Calculated properties

Compound; Space group; Case; Theory; Result
Hf3PdNiAuAl3; P3; neutral H_i defect, simulation box of 27 atoms; DFT-r2SCAN; density of electronic states g(E) within roughly 0.4 eV on either side of the Fermi level 0.438 states/eV per atom
Ge2Si2C; Imm2; -; optPBE-vdW; density of electronic states g(E) within roughly 0.4 eV on either side of the Fermi level 0.097 states/eV per atom
Pd3In; Pm-3m; Fe_In defect, 1 of 8 replaced; DFT-r2SCAN; "density of electronic states g(E) within roughly 0.4 eV on either side of the Fermi level 0.704 states/eV per atom; spin polarisation in the vicinity of the Fermi level -4.04 %; total magnetic moment per cell 4.71 Bohr magnetons; highest spin moment of any atom 3.625 Bohr magnetons"
Ca6Al2O; C2/m; S_O defect, 1 of 4 replaced; DFT-r2SCAN; density of electronic states g(E) within roughly 0.4 eV on either side of the Fermi level 0.703 states/eV per atom
Sr4PdZn3; Pmm2; neutral V_Zn defect (site 1 of 3), simulation box of 32 atoms; DFT-r2SCAN; density of electronic states g(E) within roughly 0.4 eV on either side of the Fermi level 0.666 states/eV per atom
MgZr6Sn; P-6m2; -; SCAN+rVV10; density of electronic states g(E) within roughly 0.4 eV on either side of the Fermi level 0.859 states/eV per atom
FeCo2; R3m; neutral Fe vacancy (6-fold site), 24-atom cell; DFT-PBEsol; "density of electronic states g(E) within roughly 0.4 eV on either side of the Fermi level 1.032 states/eV per atom; spin polarisation in the vicinity of the Fermi level -50.26 %; total magnetic moment per cell 44.1 Bohr magnetons; highest spin moment of any atom 2.829 Bohr magnetons"
Ca2InBi5; I4/mmm; neutral Ca-on-In antisite, 32-atom cell; AM05; density of electronic states g(E) within roughly 0.4 eV on either side of the Fermi level 0.518 states/eV per atom
PtPdCu6; P4/mmm; neutral Cu vacancy (next to 8 Cu, 2 Pd and 2 Pt), 32-atom cell; DFT-PBEsol; density of electronic states g(E) within roughly 0.4 eV on either side of the Fermi level 0.455 states/eV per atom
Mg2Sc6CO; Fm-3m; neutral V_O defect, simulation box of 40 atoms; vdW-DF3-opt1; density of electronic states g(E) within roughly 0.4 eV on either side of the Fermi level 0.993 states/eV per atom
Pt2NiZn; P4/mmm; -; MS1; density of electronic states g(E) within roughly 0.4 eV on either side of the Fermi level 0.845 states/eV per atom
hexagonal Fe3Ge; -; Pb_Ge defect, 25% Pb doping; TASK; "density of electronic states g(E) within roughly 0.4 eV on either side of the Fermi level 0.522 states/eV per atom; spin polarisation in the vicinity of the Fermi level -38.30 %; total magnetic moment per cell 31.61 Bohr magnetons; highest spin moment of any atom 2.712 Bohr magnetons"
Sc3Co2In4; P-6; -; DFT-r2SCAN; "density of electronic states g(E) within roughly 0.4 eV on either side of the Fermi level 0.518 states/eV per atom; spin polarisation in the vicinity of the Fermi level -17.08 %; highest spin moment of any atom 0.945 Bohr magnetons"
Nb2TiC3; C2/m; -; SCAN+rVV10; density of electronic states g(E) within roughly 0.4 eV on either side of the Fermi level 0.319 states/eV per atom
ScFeCo2Sb2; Pmn21; Pt substituting for Fe, 1 in 4; TASK; "density of electronic states g(E) within roughly 0.4 eV on either side of the Fermi level 0.493 states/eV per atom; spin polarisation in the vicinity of the Fermi level 15.75 %; total magnetic moment per cell 11.03 Bohr magnetons; highest spin moment of any atom 3.318 Bohr magnetons"
Ba2TaAs3; Cmcm; neutral As_Ta defect, simulation box of 24 atoms; r2SCAN+D3(BJ)-ATM; density of electronic states g(E) within roughly 0.4 eV on either side of the Fermi level 0.233 states/eV per atom